DFT results

HSE06 gives LaCePt8In2 in P-4m2 (remark: doubtful: it includes the strain energy of another functional's geometry) a formation energy referenced to the F-43m phases of CePt4In and LaPt4In of 3.399 meV/atom. HSE06 predicts that La3CePt16In4 in P-43m (remark: doubtful: it includes the strain energy of another functional's geometry) has a formation energy referenced to the F-43m phases of CePt4In and LaPt4In of 2.100 meV/atom.